Calculated properties

Compound; Case; Method; Remark; Co-adsorption energy of both molecules before reaction (negative if bound) [eV]
hydroxylated α-cristobalite SiO2(101) surface with a single-silanol density of 4.9 OH/nm²; "etch step (*NH)2(*O)SiF + HF(g) + NH3(g) → (*NH)(*O)SiF2···*NH2 + NH3(g) (HF adding across the Si-N back bond, with NH3 as the proton's relay; NH in place of two of the site's O neighbours), surface area of 1.63 nm² per cell"; rev-vdW-DF2//r2SCAN+rVV10; "not checked against measurements; a proton is already shared or passed in the adsorbed state"; -1.46